Relaxed structures from a DFT study of HfCp(NMe2)3 adsorbed on bare Cu(111)

They can include metastable forms and reference structures, such as a clean host or a free molecule. Learned potentials proposed many of the starting structures, and made any amorphous part.

A slab (C11Cu108H23HfN3), relaxed in r2SCAN+rVV10 with the first 54 atoms held:
146
Lattice="13.0813 0 0 -6.5407 11.3288 0 0 0 30" pbc="T T F"
Cu 2.907 0 5
Cu 7.267 0 5
Cu 11.628 0 5
Cu 0.727 1.259 5
Cu 5.087 1.259 5
Cu 9.448 1.259 5
Cu -1.454 2.518 5
Cu 2.907 2.518 5
Cu 7.267 2.518 5
Cu 0.727 3.776 5
Cu 5.087 3.776 5
Cu 9.448 3.776 5
Cu -1.454 5.035 5
Cu 2.907 5.035 5
Cu 7.267 5.035 5
Cu -3.634 6.294 5
Cu 0.727 6.294 5
Cu 5.087 6.294 5
Cu -1.454 7.553 5
Cu 2.907 7.553 5
Cu 7.267 7.553 5
Cu -3.634 8.811 5
Cu 0.727 8.811 5
Cu 5.087 8.811 5
Cu -5.814 10.07 5
Cu -1.454 10.07 5
Cu 2.907 10.07 5
Cu 1.454 0 7.056
Cu 5.814 0 7.056
Cu 10.174 0 7.056
Cu -0.727 1.259 7.056
Cu 3.634 1.259 7.056
Cu 7.994 1.259 7.056
Cu 1.454 2.518 7.056
Cu 5.814 2.518 7.056
Cu 10.174 2.518 7.056
Cu -0.727 3.776 7.056
Cu 3.634 3.776 7.056
Cu 7.994 3.776 7.056
Cu -2.907 5.035 7.056
Cu 1.454 5.035 7.056
Cu 5.814 5.035 7.056
Cu -0.727 6.294 7.056
Cu 3.634 6.294 7.056
Cu 7.994 6.294 7.056
Cu -2.907 7.553 7.056
Cu 1.454 7.553 7.056
Cu 5.814 7.553 7.056
Cu -5.087 8.811 7.056
Cu -0.727 8.811 7.056
Cu 3.634 8.811 7.056
Cu -2.907 10.07 7.056
Cu 1.454 10.07 7.056
Cu 5.814 10.07 7.056
Cu 6.532 1.244 9.091
Cu 10.888 1.241 9.08
Cu 2.172 1.25 9.083
Cu -0.008 2.51 9.078
Cu 4.355 2.509 9.091
Cu 8.714 2.498 9.083
Cu -2.17 3.796 9.13
Cu 2.171 3.767 9.079
Cu 6.538 3.761 9.092
Cu 4.359 5.025 9.082
Cu 8.718 5.022 9.08
Cu 2.139 6.282 9.129
Cu 6.538 6.28 9.085
Cu 4.359 7.538 9.083
Cu 8.718 7.536 9.08
Cu -2.17 8.768 9.127
Cu 2.171 8.797 9.08
Cu 6.536 8.8 9.091
Cu -4.368 10.063 9.082
Cu -0.005 10.054 9.08
Cu 4.353 10.053 9.091
Cu -2.191 11.321 9.081
Cu 2.172 11.313 9.084
Cu 6.529 11.317 9.09
Cu -0.023 5.05 9.21
Cu -2.158 6.282 9.214
Cu -0.022 7.516 9.211
Cu 0.726 1.225 11.119
Cu 9.435 1.236 11.123
Cu 5.079 1.251 11.129
Cu 2.906 2.483 11.121
Cu 7.251 2.495 11.132
Cu 11.621 2.462 11.072
Cu 0.74 3.724 11.094
Cu 9.405 3.745 11.084
Cu 5.088 3.752 11.131
Cu 2.927 4.995 11.077
Cu 7.241 5.015 11.128
Cu 5.083 6.275 11.122
Cu 9.393 6.269 11.103
Cu 7.239 7.533 11.122
Cu 2.926 7.558 11.082
Cu -3.679 8.806 11.073
Cu 0.744 8.831 11.103
Cu 5.085 8.798 11.132
Cu -1.459 10.089 11.073
Cu 2.907 10.067 11.128
Cu 7.247 10.057 11.131
Cu -3.648 11.316 11.12
Cu 0.728 11.327 11.124
Cu 5.077 11.3 11.128
Cu -1.478 4.991 11.44
Cu 0.751 6.28 11.433
Cu -1.477 7.561 11.43
H 11.553 2.405 13.286
H 3.057 5.116 13.284
H -3.665 8.92 13.305
H -1.644 10.137 13.303
H 9.49 3.543 13.405
H 3.029 7.488 13.378
H -0.005 3.209 13.649
N -1.709 4.485 13.644
N -1.757 8.04 13.592
H -0.099 9.369 13.647
H 1.637 4.162 13.708
N 1.319 6.267 13.654
H -3.707 7.199 13.665
H 9.393 5.244 13.846
H 1.58 8.373 13.838
C -1.065 3.198 13.901
C 2.154 5.097 13.92
C -3.185 8.126 13.903
C -1.16 9.341 13.896
C 9.964 4.331 14.013
C 2.12 7.441 14.002
Hf -0.726 6.279 14.182
H -1.186 2.886 14.947
H 2.51 5.085 14.959
H 2.451 7.391 15.05
H -3.358 8.376 14.958
H -1.288 9.615 14.952
H 9.867 4.03 15.067
H -3.027 5.937 16.411
C -1.966 6.136 16.418
C 0.033 7.246 16.433
C -1.365 7.409 16.42
H 0.763 8.041 16.441
H -1.888 8.351 16.42
H -1.056 4.103 16.519
C -0.929 5.173 16.467
H 1.278 5.399 16.529
C 0.303 5.855 16.474
